We ran PBE0-D3(BJ) on the gas-phase reaction HfCl4(SMe2) → HfCl4 + Me2S and found that its Hf-S distance to the leaving ligand in the reactant is 2.782 Å, its total Wiberg-Mayer bond order to the leaving ligand is 0.37, its relaxed force constant of the bond that breaks is 59 N/m, its Bader charge on the leaving ligand in the reactant is 0.10 e and its electronic dissociation energy to unrelaxed fragments is 112 kJ/mol.